Simulation summary

an adatom of I on free-standing monolayer h-BN was studied in rev-vdW-DF2 (remark: such values missed their lab check), where its ε(+/0) − Ev equals -0.88 eV, its CTL (+1/0) w.r.t. vacuum equals -6.86 eV, its ε(0/-) − Ev equals 2.07 eV and its CTL (0/-1) w.r.t. vacuum equals -3.90 eV.
Boron at an interstitial site (B_i) in cubic Y2O3 (Ia-3) was studied in DD-RSH-CAM (remark: a lower state may be missing; the host's gap may be too wide; this method missed its lab check), where its ε(+/0) − Ev equals 5.77 eV, its Ec − ε(+/0) equals 1.31 eV, its ε(0/-) − Ev equals 6.12 eV and its Ec − ε(0/-) equals 0.96 eV.
Within DD-RSH-CAM, a boron-on-oxygen substitution (B_O) in tetragonal HfO2 (remark: an unsure finite-size correction) is found to have an ε(5+/3-) − Ev of 5.25 eV and an Ec − ε(5+/3-) of 2.07 eV.
Sc on Mo's site in free-standing monolayer 2H-MoS2 was studied in r²SCAN+rVV10 (remark: such values missed their lab check), where its ε(-/2-) − Ev equals 1.86 eV, its Ec − ε(-/2-) equals -0.09 eV and its CTL (-1/-2) w.r.t. vacuum equals -4.30 eV.
Within HSE, a chlorine-on-arsenic substitution (Cl_As) in GaAs (remark: spin-orbit coupling matters here, and is left out) is found to have an ε(2+/0) − Ev of 1.10 eV and an Ec − ε(2+/0) of 0.25 eV.
Within r²SCAN, the divacancy (v_Si–v_Si) in Si (net spin moment: 0 μB for charge 0, 1 μB for charge -1) (remark: may be a broken-symmetry spin state; the spin is unsure; this method missed its lab check) is found to have an ε(0/-) − Ev of 0.50 eV and an Ec − ε(0/-) of 0.28 eV.
Within HSE, O interstitial in amorphous In-Ga-Zn-O (In:Ga:Zn = 4:2:3) (at a site where it rests at charge 0 as a peroxide ion, with O bonded to Zn at 1.91 Å, Zn at 2.05 Å, and O bonded to In at 2.13 Å, In at 2.28 Å, In at 2.52 Å) (remark: a learned potential made the glass; not checked against measurements, and a related check on crystals missed; one site in one model) is found to have an ε(0/2-) − Ev of 1.80 eV.
Within DD-RSH-CAM, a sulfur-on-oxygen substitution (S_O) in tetragonal perovskite PbTiO3 (site 1b, first coordination shell 1 × Ti, average site–Ti distance 1.76 Å) (remark: an unsure finite-size correction) is found to have an ε(6+/0) − Ev of 0.83 eV and an Ec − ε(6+/0) of 3.05 eV.
interstitial O in amorphous In-Ga-Zn oxide (In:Ga:Zn = 2:1:1) (mean over sites) was studied in HSE (remark: a learned potential made the glass; not checked against measurements, and a related check on crystals missed), where its ε(0/2-) − Ev equals 1.48 eV.
Ruthenium at an interstitial site (Ru_i) in alpha-Al2O3 (R-3c) (net spin moment: 1 μB for charge -1, 0 μB for charge -2) was studied in r²SCAN (remark: one charge is never the lowest (negative U); this method missed its lab check), where its ε(-/2-) − Ev equals 5.63 eV and its Ec − ε(-/2-) equals 1.52 eV.
An oxygen-on-arsenic substitution (O_As) in InAs was studied in r²SCAN+rVV10 with HSE06 band edges + a hydrogenic model with r²SCAN's band mass (remark: spin-orbit coupling matters here, and is left out; this method missed its lab check), where its ε(+/0) − Ev equals 0.42 eV and its Ec − ε(+/0) equals 0.00 eV.
Arsenic at an interstitial site (As_i) in Pb2ZrTiO6 (R3m) was studied in HSE (remark: a lower state may be missing; an unsure finite-size correction; the host's gap is unsure; this method missed its lab check), where its ε(5+/3+) − Ev equals 1.87 eV and its Ec − ε(5+/3+) equals 2.06 eV.
A tellurium-on-oxygen substitution (Te_O) in monoclinic ZrO2 (O site, CN = 4 (Zr), d_avg = 2.21 Å, M = 0 μB (q = +4), 1 μB (q = +3)) was studied in DD-r²SCAN (remark: it has rearranged away from the named sites; one charge is never the lowest (negative U); an unsure charge correction), where its ε(4+/3+) − Ev equals 3.38 eV and its Ec − ε(4+/3+) equals 2.63 eV.
Within r²SCAN with HSE06 band edges + a hydrogenic model with r²SCAN's band mass, a sulfur-on-nitrogen substitution (S_N) in anosovite-type Ta3N5 (8f site, 3-fold Ta coordination, ⟨d⟩ = 2.01 Å) (remark: this method missed its lab check) is found to have an ε(+/0) − Ev of 2.27 eV and an Ec − ε(+/0) of 0.00 eV.
Within HSE, Cd-for-Sn substitution in a freestanding 1T-phase SnSe2 monolayer (remark: a charge is only barely stable; such values missed their lab check) is found to have an ε(2+/+) − Ev of 0.57 eV, an Ec − ε(2+/+) of 0.95 eV, a CTL (+2/+1) w.r.t. vacuum of -6.00 eV, an ε(+/0) − Ev of 0.58 eV, an Ec − ε(+/0) of 0.94 eV and a CTL (+1/0) w.r.t. vacuum of -6.00 eV.
Within r²SCAN+rVV10 with HSE06 band edges, interstitial Mo in wurtzite CdS (P63mc) (remark: a lower state may be missing; less sure for a partly filled d or f shell; an unsure finite-size correction) is found to have an ε(3+/2+) − Ev of 1.27 eV and an Ec − ε(3+/2+) of 0.96 eV.
Within dielectric-dependent range-separated hybrid r²SCAN, Zr on W's site in free-standing monolayer 2H-WTe2 (remark: such values missed their lab check) is found to have an ε(+/0) − Ev of 0.12 eV, an Ec − ε(+/0) of 1.78 eV, a CTL (+1/0) w.r.t. vacuum of -5.08 eV, an ε(0/-) − Ev of 0.75 eV, an Ec − ε(0/-) of 1.15 eV and a CTL (0/-1) w.r.t. vacuum of -4.45 eV.
A tungsten-on-niobium substitution (W_Nb) in rhombohedral LiNbO3 (R3c) was studied in G0W0@r²SCAN + r²SCAN relaxation energies (remark: spin-orbit coupling matters here, and is left out; less sure for a partly filled d or f shell; the host's gap is unsure; not converged with the cell's size; not checked against measurements), where its ε(+/0) − Ev equals 4.52 eV.
A carbon-on-silicon antisite next to an oxygen-on-carbon substitution (C_Si–O_C) in 4H-SiC (global-minimum configuration found for each charge state) was studied in r²SCAN (remark: not checked against measurements), where its ε(2+/+) − Ev equals 0.91 eV, its pressure coefficient of the (+2/+1) transition level relative to the valence band maximum equals 4 meV/GPa and its pressure coefficient of the (+2/+1) transition level relative to the conduction band, as depth below the CBM equals -1 meV/GPa.
An iron-on-magnesium substitution (Fe_Mg) in MgO (global-minimum configuration found for each charge state) was studied in HSE (remark: not checked against measurements), where its ε(+/0) − Ev equals 2.99 eV, its pressure coefficient of the (+1/0) transition level relative to the valence band maximum equals 9 meV/GPa and its pressure coefficient of the (+1/0) transition level relative to the conduction band, as depth below the CBM equals 55 meV/GPa.
Within r²SCAN with HSE06 band edges, a lanthanum-on-titanium substitution (La_Ti) in cubic SrTiO3 (Pm-3m) (remark: less sure for a partly filled d or f shell; the host's gap is unsure; this method missed its lab check) is found to have an ε(+/-) − Ev of 0.93 eV and an Ec − ε(+/-) of 2.40 eV.
Within r²SCAN with HSE06 band edges, a zirconium-on-boron substitution (Zr_B) in zinc-blende BP (remark: less sure for a partly filled d or f shell; this method missed its lab check) is found to have an ε(+/0) − Ev of 1.72 eV and an Ec − ε(+/0) of 0.24 eV.
A platinum-on-hafnium substitution (Pt_Hf) in ordered Hf0.5Zr0.5O2 (Pc) (net spin moment: 1 μB for charge -3, 0 μB for charge -4) was studied in r²SCAN (remark: it has rearranged away from the named sites; one charge is never the lowest (negative U); this method missed its lab check), where its ε(3-/4-) − Ev equals 2.89 eV and its Ec − ε(3-/4-) equals 1.57 eV.
Interstitial Au in CuAu-ordered GaAlAs2 (P-4m2) (an ordered alloy) was studied in DD-RSH-CAM (remark: a lower state may be missing; spin-orbit coupling matters here, and is left out; less sure for a partly filled d or f shell; this method missed its lab check), where its ε(+/-) − Ev equals 1.38 eV and its Ec − ε(+/-) equals 0.65 eV.